Simulation summary

## Y2CS (R-3m), (01-12) surface, ending in Y over CS, from the bulk band edges
r2SCAN results
remark: The ionisation energy lies outside the usual range, so it may be wrong
valence band maximum below the vacuum level: 1.76 eV

## LaBN2 (P-1), (1-10) surface, ending in N over B2N, from the bulk band edges
HSE06 results
valence band maximum below the vacuum level: 4.77 eV

## Y2MnS4 (Cmc2_1), (100) face, terminated by Y2MnS4 over Y2MnS4, from the bulk band edges
r2SCAN results
valence band maximum below the vacuum level: 5.51 eV

## ZnGa2SiAs4 (I-42m), (110) face, terminated by Ga2As2 over ZnSiAs2, from the bulk band edges
r2SCAN results
valence band maximum below the vacuum level: 5.15 eV

## Zn2TeSe (P3m1), (11-20) face, terminated by Zn2TeSe over Zn2TeSe, from the bulk band edges
HSE06 results
valence band maximum below the vacuum level: 5.51 eV

## SnSiO3 (P2/c), (010) surface, ending in Sn2O2 (out of Sn2O6) over 4 O (out of Sn2O6) and 2 Si, from the bulk band edges
HSE06 results
valence band maximum below the vacuum level: 6.20 eV

## SrIrTeO6 (P312), (0001) face, terminated by half a plane of IrTe over 3 O, from the bulk band edges
HSE06 results
valence band maximum below the vacuum level: 6.14 eV

## Na3AlH6 (P2_1/c), (10-1) face, terminated by H over H, H and Na3Al, from the bulk band edges
HSE06 results
valence band maximum below the vacuum level: 5.75 eV

## Ca5GeSe6 (C2/m), (10-1) surface, ending in Ca5GeSe6 over Ca5GeSe6, from the bulk band edges
HSE06 results
valence band maximum below the vacuum level: 5.04 eV

## KSbS2 (C2/c), (010) face, terminated by K over Sb, from the bulk band edges
HSE06 results
valence band maximum below the vacuum level: 4.44 eV

## Hg3ZrS2Cl6 (P2_1/c), (11-1) face, terminated by Hg over Cl, from the bulk band edges
HSE06 results
valence band maximum below the vacuum level: 7.95 eV

## Cu2Sc2O5 (Pna2_1), (100) face, terminated by O over Cu, Sc and O, from the bulk band edges
r2SCAN results
valence band maximum below the vacuum level: 5.80 eV

## rutile NiF2, (110) face, terminated by F over Ni2F2, from the bulk band edges
r²SCAN+U results
valence band maximum below the vacuum level: 8.80 eV

## GaRhF6 (R-3), (01-12) surface, ending in F over 2 F, from the bulk band edges
r2SCAN results
valence band maximum below the vacuum level: 9.03 eV

## alpha-La2WO6, (010) face, terminated by O over 2 O, from the bulk band edges
HSE06 results
valence band maximum below the vacuum level: 7.26 eV

## Cu2MgSiS4 (Pmn21), (010) surface, ending in 2 S over 2 Cu, from the bulk band edges
r2SCAN results
valence band maximum below the vacuum level: 5.25 eV